Simulation summary

Q: What does r²SCAN+SOC give for Pt at the Cu position in Sc2Cu2In [P4/mbm] (1-in-12 replacement)?
A: The electronic density of states near the Fermi level (within about 0.4 eV) is 0.617 states/eV per atom.

Task: estimate the AM05 result for Hf4Zn5GaAl6 [Cm] (distant dopant pair) (remark: doubtful: the average over energy may be far from the value at the Fermi level itself, and can even change the other way).
Answer: electronic density of states near the Fermi level (within about 0.4 eV) 0.277 states/eV per atom

Task: estimate the OFR2 result for Ba2Cu4AsSb3 [C222].
Answer: electronic density of states near the Fermi level (within about 0.4 eV) 0.351 states/eV per atom

Q: What does DFT-HSE06 give for Hg at the Ga position in Ti3Ga2O [P4132] (1-in-8 replacement)?
A: The electronic density of states near the Fermi level (within about 0.4 eV) is 0.309 states/eV per atom.

Q: What does SG4 give for a neutral N interstitial in BaCa [R-3m] (32-atom cell)?
A: The electronic density of states near the Fermi level (within about 0.4 eV) is 1.448 states/eV per atom.

Q: What does SOGGA give for Ti at the Hf position in HfTaN2 [P-3m1] (1-in-9 replacement)?
A: The electronic density of states near the Fermi level (within about 0.4 eV) is 0.420 states/eV per atom.

Q: What does DFT-r2SCAN give for SrMoF6 [R-3] (remark: doubtful: the cells may differ in a second way, such as a distortion that only some of them made, so their differences needn't come from the stated change)?
A: The electronic density of states near the Fermi level (within about 0.4 eV) is 0.460 states/eV per atom.

Q: What does TASK give for Cr3Ni5 [Cmmm]?
A: The electronic density of states near the Fermi level (within about 0.4 eV) is 1.014 states/eV per atom, the spin polarization near the Fermi level is 44.77 % and the largest on-site spin moment is 3.087 μB.

Task: estimate the DFT-PBEsol result for Au7Cu2 [P-31m].
Answer: electronic density of states near the Fermi level (within about 0.4 eV) 0.275 states/eV per atom

Task: estimate the DFT-PBEsol result for In at the Al position in C11b Cr2Al (1-in-9 replacement) (remark: doubtful: the average over energy may be far from the value at the Fermi level itself, and can even change the other way).
Answer: electronic density of states near the Fermi level (within about 0.4 eV) 0.783 states/eV per atom

Q: What does DFT-PBEsol give for Nb substituting for Ta in Ta2MoMn [P4/mmm] (1 in 16)?
A: The electronic density of states near the Fermi level (within about 0.4 eV) is 0.639 states/eV per atom.

Q: What does DFT-PBEsol give for Er substituting for Y in Y2NiAs2 [P63/mmc] (1 in 12)?
A: The electronic density of states near the Fermi level (within about 0.4 eV) is 0.460 states/eV per atom, the spin polarization near the Fermi level is -29.83 %, the net spin magnetisation per cell is 2.648 μB and the largest on-site spin moment is 2.586 μB.

Q: What does DFT (LDA) give for Mg at the In position in Au6In [P4/mmm] (1-in-4 replacement) (remark: doubtful: the k-mesh, or the interpolation on it, may be too coarse)?
A: The electronic density of states near the Fermi level (within about 0.4 eV) is 0.299 states/eV per atom.

Task: estimate the DFT-r2SCAN result for Sc2Al [P63/mmc].
Answer: electronic density of states near the Fermi level (within about 0.4 eV) 1.022 states/eV per atom

Q: What does HSE12s give for Mo3ReS4Se4 [P3m1]?
A: The electronic density of states near the Fermi level (within about 0.4 eV) is 0.261 states/eV per atom.

Q: What does SCAN+rVV10 give for a neutral Al vacancy in RhPtAl2 [Cmmm] (periodic cell with 32 atoms)?
A: The electronic density of states near the Fermi level (within about 0.4 eV) is 0.270 states/eV per atom.

Q: What does r²SCAN+SOC give for TiMo11 [C2/m]?
A: The electronic density of states near the Fermi level (within about 0.4 eV) is 0.530 states/eV per atom.

Q: What does DFT-PBEsol give for Fe at the Ti position in L12 TiAl3 [Pm-3m] (1-in-8 replacement)?
A: The electronic density of states near the Fermi level (within about 0.4 eV) is 0.568 states/eV per atom, the spin polarization near the Fermi level is -12.42 %, the net spin magnetisation per cell is 2.34 μB and the largest on-site spin moment is 2.075 μB.

Q: What does DFT-r2SCAN give for perovskite LaTiO3 [Pnma] (remark: doubtful: the cells may be in different spin or electronic states, so their differences needn't come from the stated change)?
A: The electronic density of states near the Fermi level (within about 0.4 eV) is 0.478 states/eV per atom.

Q: What does DFT-HSE06 give for Cd at the Sn position in PdAuSn4 [P4/mmm] (doped with 6.25% cadmium)?
A: The electronic density of states near the Fermi level (within about 0.4 eV) is 0.345 states/eV per atom.

Q: What does DFT-PBEsol give for neutral antisite Y on the Ni sublattice (site 3 of 4) in Y3PtNi8 [Cm] (periodic cell with 36 atoms) (remark: doubtful: it relaxed to a cell whose proportions differ from the given one's by over 8%)?
A: The electronic density of states near the Fermi level (within about 0.4 eV) is 0.892 states/eV per atom.

Q: What does rVV10 give for NbWS3Se [P21/m]?
A: The electronic density of states near the Fermi level (within about 0.4 eV) is 0.490 states/eV per atom, the isotropic shear modulus μ (Hill approximation) is 28.78 GPa, the modulus of elasticity (Hill average) is 73.13 GPa and the ν_H is 0.270.

Task: estimate the DFT-PBEsol result for N at the B position (site 2 of 2) in rhombohedral MoB2 (1-in-16 replacement).
Answer: electronic density of states near the Fermi level (within about 0.4 eV) 0.346 states/eV per atom

Task: estimate the MS-PBEl result for Bi at the Ta position in MAX-phase Ta2GaC (1-in-16 replacement).
Answer: electronic density of states near the Fermi level (within about 0.4 eV) 0.354 states/eV per atom

Q: What does DFT-r2SCAN give for Si substituting for O (site 1 of 3) in γ-Ti3O5 [C2/c] (1 in 20)?
A: The electronic density of states near the Fermi level (within about 0.4 eV) is 0.579 states/eV per atom.

Task: estimate the rVV10 result for Zr at the Nb position in 1T-NbTe2 [P-3m1] (1-in-9 replacement).
Answer: electronic density of states near the Fermi level (within about 0.4 eV) 0.645 states/eV per atom

Q: What does DFT-PBEsol give for S at the O position in double perovskite Ba2NiOsO6 (1-in-24 replacement)?
A: The electronic density of states near the Fermi level (within about 0.4 eV) is 0.544 states/eV per atom, the spin polarization near the Fermi level is 24.50 %, the net spin magnetisation per cell is 14.27 μB and the largest on-site spin moment is 1.565 μB.

Task: estimate the r²SCAN+SOC result for Zr at the Nb position (7-fold site) in Nb3B4 [C2/m] (1-in-15 replacement).
Answer: electronic density of states near the Fermi level (within about 0.4 eV) 0.276 states/eV per atom

Q: What does BLYP give for In2Te3 [R-3c] (remark: doubtful)?
A: The electronic density of states near the Fermi level (within about 0.4 eV) is 0.339 states/eV per atom.

Task: estimate the DFT-r2SCAN result for a neutral Mn-on-Al antisite in MnGaAl [P42/mmc] (24-atom cell).
Answer: electronic density of states near the Fermi level (within about 0.4 eV) 0.474 states/eV per atom, spin polarization near the Fermi level -25.48 % and largest on-site spin moment 3.784 μB

Q: What does r²SCAN+D3(BJ)-ATM give for a neutral Zn vacancy (site 1 of 3) in CaZn11 [I41/amd] (periodic cell with 24 atoms)?
A: The electronic density of states near the Fermi level (within about 0.4 eV) is 0.213 states/eV per atom.

Q: What does DFT-HSE06 give for a neutral Rh vacancy (site 3 of 4) in Ti2MoRh9 [P4/mmm] (periodic cell with 48 atoms)?
A: The electronic density of states near the Fermi level (within about 0.4 eV) is 0.481 states/eV per atom.